ZrSi2 in Cmcm, P migration by the interstitial mechanism, at rest P takes a site of Si and pushes that atom out, at the highest saddle for diffusion in three dimensions, P next to 2 Si and 3 Zr | DFT (r2SCAN) | minimum P-Si distance: 2.14 Å | minimum P-Zr distance: 2.41 Å | d(P–nearest ideal Si site): 1.85 Å | P jump distance: 2.04 Å
TiSi2 in Fddd, P migration by the interstitial mechanism, at rest P takes a site of Si and pushes that atom out, with a the shortest axis and c the longest, at the highest saddle for diffusion along [100], P next to 4 Si and 5 Ti, host Si displaced off the lattice sites | DFT (r2SCAN) | minimum P-Si distance: 2.19 Å | minimum P-Ti distance: 2.50 Å | P–vacancy distance (vacancy on the nearest ideal Si site): 0.29 Å